DFT results

1. potassium hexafluorophosphate (KPF$_{6}$) in R$\bar{3}$, No. 148, (11$\bar{2}$0) slab, 7.3 Å slab: DFT (PBEsol) electron affinity 1.84 eV
2. CsSnSb(11$\bar{2}$0) surface in P6$_{3}$mc, No. 186, 6.7 Å slab: DFT (PBEsol) electron affinity 2.36 eV
3. GaAl$_{2}$As$_{3}$(100) surface in Pmn2$_{1}$, No. 31, 10.0 Å slab: optB86b-vdW electron affinity 4.50 eV
4. θ-aluminum oxide(001) surface in C2/m, No. 12, 10.9 Å slab: PBEsol+D3(BJ) electron affinity 3.70 eV; vs experimental value: Al2O3 (amorphous): electron affinity = 3 eV
5. HfTiS2Se2 in C2/m, sheet, 4 layers: HSE06+D3 electron affinity 5.32 eV
6. ZnAlPS, slab model of the (11$\bar{2}$0) surface, roughly 13 angstroms thick, using the ordered phase's crystallographic axes, outermost phosphorus atoms replaced by arsenic: DFT (PBEsol) electron affinity 4.09 eV
7. PtTl2Cl5Br in I4mm, (100) face, 13.8 Å thick: DFT (PBEsol) electron affinity 5.42 eV
8. CdMn$_{2}$Br$_{6}$ in P$\bar{3}$1m, No. 162, two-dimensional structure, thickness of 2 layers: rVV10 electron affinity 4.56 eV
9. AgNi$_{2}$GaF$_{8}$(010) surface in Cmmm, No. 65, 10.1 Å slab: r2SCAN meta-GGA electron affinity 4.86 eV
10. NaTaN2 in I-42d, (110) surface, 11.3 Å film: TASK electron affinity 1.13 eV
11. FrCdP(100) surface in P4/nmm, No. 129, 20.2 Å slab: HSEsol+SOC electron affinity 2.57 eV
12. Mg$_{2}$TaN$_{3}$(110) surface in C2/c, No. 15, 14.9 Å slab: DFT (PBEsol) electron affinity 2.50 eV
13. YAgSe$_{2}$(11$\bar{2}$0) surface in P$\bar{3}$m1, No. 164, 8.0 Å slab: HSE06 hybrid DFT electron affinity 3.47 eV
14. Ba2PtAs2 in C2/m, (010) surface, 4.3 Å film: DFT (PBEsol) electron affinity 2.32 eV
15. ordered In$_{0.25}$Al$_{0.75}$P$_{0.5}$Sb$_{0.5}$(11$\bar{2}$0) surface in R3m, No. 160, 10.5 Å slab: N12-SX electron affinity 4.03 eV
16. Cs$_{2}$AgCuO$_{4}$(010) surface in Amm2, No. 38, 7.8 Å slab: r2SCAN+rVV10 electron affinity 2.85 eV
17. Cd$_{2}$HgSSe$_{2}$(100) surface in I$\bar{4}$m2, No. 119, 4.3 Å slab: DFT-LDA electron affinity 4.27 eV
18. RbTl$_{2}$F$_{7}$(100) surface in Cmmm, No. 65, 3.4 Å slab: DFT (PBEsol) electron affinity 6.71 eV
19. Ca2Ta2O7 in C2/m, (110) surface, 16.3 Å film: optB86b-vdW electron affinity 2.56 eV
20. RbGdTe$_{4}$(100) surface in P4/nbm, No. 125, 10.1 Å slab: r2SCAN meta-GGA electron affinity 3.68 eV
21. rubidium monoxide (Rb$_{2}$O), slab model of the (10$\bar{1}$0) surface, ~14 Å thick: r2SCAN meta-GGA electron affinity 1.24 eV
22. ordered W$_{0.6}$Mo$_{0.4}$S$_{2}$, neutral S vacancy (site 4 of 5) in a sheet, 30-site supercell: BLYP electron affinity 4.34 eV
23. CsLi$_{2}$Sb(100) surface in Pmmn, No. 59, 19.1 Å slab: HSE06 hybrid DFT electron affinity 2.13 eV
24. B$_{4}$PAs$_{2}$Sb(010) surface in Cm, No. 8, 3.4 Å slab: PBEsol+D3(BJ) electron affinity 4.26 eV
25. SrYAgSe$_{3}$(010) surface in P2$_{1}$/m, No. 11, 8.2 Å slab: DFT (PBEsol) electron affinity 3.43 eV
26. CdGaNO(110) surface in Pca2$_{1}$, No. 29, 8.9 Å slab: DFT-LDA electron affinity 4.95 eV
27. CsLaTe2 in R-3m, (11-20) surface, 11.7 Å film: r2SCAN+D3(BJ)-ATM electron affinity 2.51 eV
28. ordered Sn$_{0.5}$Ge$_{0.5}$S$_{0.75}$Se$_{1.25}$ in Pm, No. 6, two-dimensional structure, thickness of 3 layers: HSEsol (remark: doubtful) electron affinity 5.64 eV
29. cesium hexafluoroaurate (CsAuF$_{6}$) in R$\bar{3}$, No. 148, (11$\bar{2}$0) slab, 4.0 Å slab: r2SCAN+SOC electron affinity 6.07 eV
30. K$_{2}$IrO$_{4}$(001) surface in C2/m, No. 12, 17.4 Å slab: HSE06 hybrid DFT (remark: doubtful) electron affinity 2.92 eV
31. LiLuTe2 in R-3m, (11-20) surface, 14.7 Å film: HSE06 hybrid DFT electron affinity 3.46 eV
32. ordered GaAs$_{0.8}$Sb$_{0.2}$(100) surface in I$\bar{4}$, No. 82, 9.1 Å slab: sX-LDA electron affinity 3.80 eV